Q: What does DFT (r2SCAN) give for Ce2RhIn8 (P4/mmm) (remark: metallic, and in good metals electrons carry most of the heat)?
A: The B/G ratio is 1.62, the longitudinal elastic wave velocity (vl) is 3.88 km s⁻¹, the shear wave velocity is 2.26 km s⁻¹, the average acoustic velocity is 2.51 km s⁻¹, the T_Debye is 257 K and the amorphous limit of the lattice thermal conductivity is 0.55 W m⁻¹ K⁻¹.

Task: estimate the DFT (r2SCAN) result for Sn6GaBa2 (Fm-3m) (remark: metallic, and in good metals electrons carry most of the heat).
Answer: B/G ratio 2.87, longitudinal elastic wave velocity (vl) 2.63 km s⁻¹, shear wave velocity 1.28 km s⁻¹, average acoustic velocity 1.44 km s⁻¹, T_Debye 136 K and amorphous limit of the lattice thermal conductivity 0.29 W m⁻¹ K⁻¹

Task: estimate the r²SCAN+U result for Sr3CaNi2W2O12 (P1).
Answer: B/G ratio 2.10, longitudinal elastic wave velocity (vl) 6.14 km s⁻¹, shear wave velocity 3.31 km s⁻¹, average acoustic velocity 3.70 km s⁻¹, T_Debye 479 K and amorphous limit of the lattice thermal conductivity 1.3 W m⁻¹ K⁻¹

Task: estimate the r²SCAN+rVV10 result for C14H9ClN2 (P21).
Answer: B/G ratio 2.20, longitudinal elastic wave velocity (vl) 3.77 km s⁻¹, shear wave velocity 2.01 km s⁻¹, average acoustic velocity 2.24 km s⁻¹, T_Debye 310 K and amorphous limit of the lattice thermal conductivity 0.93 W m⁻¹ K⁻¹

Q: What does DFT (r2SCAN) give for BaPd2Ge (Pmmn) (remark: metallic, and in good metals electrons carry most of the heat)?
A: The B/G ratio is 3.38, the longitudinal elastic wave velocity (vl) is 3.36 km s⁻¹, the shear wave velocity is 1.55 km s⁻¹, the average acoustic velocity is 1.75 km s⁻¹, the T_Debye is 181 K and the amorphous limit of the lattice thermal conductivity is 0.44 W m⁻¹ K⁻¹.

Q: What does DFT (r2SCAN) give for RhTb2Si3 (P63/mmc) (remark: metallic, and in good metals electrons carry most of the heat)?
A: The B/G ratio is 1.48, the longitudinal elastic wave velocity (vl) is 5.43 km s⁻¹, the shear wave velocity is 3.24 km s⁻¹, the average acoustic velocity is 3.58 km s⁻¹, the T_Debye is 399 K and the amorphous limit of the lattice thermal conductivity is 0.93 W m⁻¹ K⁻¹.

Task: estimate the DFT (r2SCAN) result for strontium copper borate (I4/mcm).
Answer: B/G ratio 2.60, longitudinal elastic wave velocity (vl) 5.65 km s⁻¹, shear wave velocity 2.85 km s⁻¹, average acoustic velocity 3.19 km s⁻¹, T_Debye 412 K and amorphous limit of the lattice thermal conductivity 1.2 W m⁻¹ K⁻¹

Task: estimate the DFT (r2SCAN) result for Au2Cr (C2/m) (remark: metallic, and in good metals electrons carry most of the heat).
Answer: B/G ratio 3.36, longitudinal elastic wave velocity (vl) 3.55 km s⁻¹, shear wave velocity 1.64 km s⁻¹, average acoustic velocity 1.84 km s⁻¹, T_Debye 215 K and amorphous limit of the lattice thermal conductivity 0.58 W m⁻¹ K⁻¹

Q: What does DFT (r2SCAN) give for PdCo2 (P-3m1) (remark: metallic, and in good metals electrons carry most of the heat)?
A: The B/G ratio is 2.36, the longitudinal elastic wave velocity (vl) is 5.64 km s⁻¹, the shear wave velocity is 2.94 km s⁻¹, the average acoustic velocity is 3.29 km s⁻¹, the T_Debye is 424 K and the amorphous limit of the lattice thermal conductivity is 1.2 W m⁻¹ K⁻¹.

Q: What does DFT (r2SCAN) give for RuP3O9 (P-1)?
A: The B/G ratio is 0.83, the longitudinal elastic wave velocity (vl) is 4.68 km s⁻¹, the shear wave velocity is 3.19 km s⁻¹, the average acoustic velocity is 3.48 km s⁻¹, the T_Debye is 429 K and the amorphous limit of the lattice thermal conductivity is 1.1 W m⁻¹ K⁻¹.

Task: estimate the DFT (r2SCAN) result for NbCuS2 (P63/mmc).
Answer: B/G ratio 2.81, longitudinal elastic wave velocity (vl) 5.63 km s⁻¹, shear wave velocity 2.76 km s⁻¹, average acoustic velocity 3.10 km s⁻¹, T_Debye 353 K and amorphous limit of the lattice thermal conductivity 0.90 W m⁻¹ K⁻¹

Q: What does r²SCAN+rVV10 give for CdAlSbSe (R3m)?
A: The B/G ratio is 2.34, the longitudinal elastic wave velocity (vl) is 4.17 km s⁻¹, the shear wave velocity is 2.18 km s⁻¹, the average acoustic velocity is 2.44 km s⁻¹, the T_Debye is 237 K and the amorphous limit of the lattice thermal conductivity is 0.51 W m⁻¹ K⁻¹.

Q: What does DFT (r2SCAN) give for Zn5PtZr6 (Immm) (remark: metallic, and in good metals electrons carry most of the heat)?
A: The B/G ratio is 3.39, the longitudinal elastic wave velocity (vl) is 4.59 km s⁻¹, the shear wave velocity is 2.11 km s⁻¹, the average acoustic velocity is 2.38 km s⁻¹, the T_Debye is 268 K and the amorphous limit of the lattice thermal conductivity is 0.70 W m⁻¹ K⁻¹.

Q: What does r²SCAN+rVV10 give for Ag3Bi3SnSe8 (R-3m)?
A: The B/G ratio is 2.51, the longitudinal elastic wave velocity (vl) is 3.43 km s⁻¹, the shear wave velocity is 1.75 km s⁻¹, the average acoustic velocity is 1.96 km s⁻¹, the T_Debye is 198 K and the amorphous limit of the lattice thermal conductivity is 0.44 W m⁻¹ K⁻¹.

Task: estimate the r²SCAN+rVV10 result for Ba4N2F (R-3m) (remark: metallic, and in good metals electrons carry most of the heat).
Answer: B/G ratio 4.22, longitudinal elastic wave velocity (vl) 2.79 km s⁻¹, shear wave velocity 1.18 km s⁻¹, average acoustic velocity 1.34 km s⁻¹, T_Debye 132 K and amorphous limit of the lattice thermal conductivity 0.31 W m⁻¹ K⁻¹

Task: estimate the DFT (r2SCAN) result for Na2B2Se7 (C2/c).
Answer: B/G ratio 2.12, longitudinal elastic wave velocity (vl) 2.97 km s⁻¹, shear wave velocity 1.60 km s⁻¹, average acoustic velocity 1.79 km s⁻¹, T_Debye 184 K and amorphous limit of the lattice thermal conductivity 0.41 W m⁻¹ K⁻¹

Q: What does DFT (r2SCAN) give for Ga4Nb2La (I4/mmm) (remark: metallic, and in good metals electrons carry most of the heat)?
A: The B/G ratio is 2.09, the longitudinal elastic wave velocity (vl) is 5.01 km s⁻¹, the shear wave velocity is 2.71 km s⁻¹, the average acoustic velocity is 3.02 km s⁻¹, the T_Debye is 338 K and the amorphous limit of the lattice thermal conductivity is 0.82 W m⁻¹ K⁻¹.

Task: estimate the DFT (r2SCAN) result for Ir2TaScSb2 (Pmn21).
Answer: B/G ratio 2.17, longitudinal elastic wave velocity (vl) 4.74 km s⁻¹, shear wave velocity 2.53 km s⁻¹, average acoustic velocity 2.83 km s⁻¹, T_Debye 309 K and amorphous limit of the lattice thermal conductivity 0.73 W m⁻¹ K⁻¹

Q: What does DFT (r2SCAN) give for InZn2Ni3 (P4/mmm) (remark: metallic, and in good metals electrons carry most of the heat)?
A: The B/G ratio is 4.40, the longitudinal elastic wave velocity (vl) is 4.72 km s⁻¹, the shear wave velocity is 1.97 km s⁻¹, the average acoustic velocity is 2.23 km s⁻¹, the T_Debye is 284 K and the amorphous limit of the lattice thermal conductivity is 0.88 W m⁻¹ K⁻¹.

Q: What does DFT (r2SCAN) give for Y3Cu2Sn4 (C2/m) (remark: metallic, and in good metals electrons carry most of the heat)?
A: The B/G ratio is 2.02, the longitudinal elastic wave velocity (vl) is 4.32 km s⁻¹, the shear wave velocity is 2.36 km s⁻¹, the average acoustic velocity is 2.63 km s⁻¹, the T_Debye is 275 K and the amorphous limit of the lattice thermal conductivity is 0.62 W m⁻¹ K⁻¹.

Q: What does DFT (r2SCAN) give for matsubaraite (Ti5Sr4Si4O22) (C2/m)?
A: The B/G ratio is 2.19, the longitudinal elastic wave velocity (vl) is 7.43 km s⁻¹, the shear wave velocity is 3.96 km s⁻¹, the average acoustic velocity is 4.42 km s⁻¹, the T_Debye is 572 K and the amorphous limit of the lattice thermal conductivity is 1.6 W m⁻¹ K⁻¹.

Q: What does DFT (r2SCAN) give for Y12ZrIn3 (P4/mmm) (remark: metallic, and in good metals electrons carry most of the heat)?
A: The B/G ratio is 1.66, the longitudinal elastic wave velocity (vl) is 4.04 km s⁻¹, the shear wave velocity is 2.34 km s⁻¹, the average acoustic velocity is 2.59 km s⁻¹, the T_Debye is 250 K and the amorphous limit of the lattice thermal conductivity is 0.51 W m⁻¹ K⁻¹.

Task: estimate the DFT (r2SCAN) result for In8RuY2 (P4/mmm) (remark: metallic, and in good metals electrons carry most of the heat).
Answer: B/G ratio 1.83, longitudinal elastic wave velocity (vl) 4.01 km s⁻¹, shear wave velocity 2.25 km s⁻¹, average acoustic velocity 2.51 km s⁻¹, T_Debye 261 K and amorphous limit of the lattice thermal conductivity 0.58 W m⁻¹ K⁻¹

Q: What does DFT (r2SCAN) give for Sc3CoIr2Sn3 (P-62m) (remark: metallic, and in good metals electrons carry most of the heat)?
A: The B/G ratio is 1.87, the longitudinal elastic wave velocity (vl) is 4.97 km s⁻¹, the shear wave velocity is 2.77 km s⁻¹, the average acoustic velocity is 3.09 km s⁻¹, the T_Debye is 351 K and the amorphous limit of the lattice thermal conductivity is 0.85 W m⁻¹ K⁻¹.